DFT results

Compound, Space group, Case, Theory, Electron work function [eV], observed
(001)-oriented body-centered cubic Mo surface, -, 15.8 Å thick layer, DFT (PBE), 3.84, "work function 4.53 eV (bcc, single crystal, (001) face)"
(100)-oriented tetragonal PtCu2 surface, No. 139, 6.9 Å thick layer, DFT-LDA, 4.97, -
GeS2, -, "Ga-for-Ge substitution in a sheet, 25% Ga-doped", r2SCAN meta-GGA, 6.20, -
PdNi, R-3m, "(11-20) surface, 5.3 Å film", DFT-LDA, 4.87, -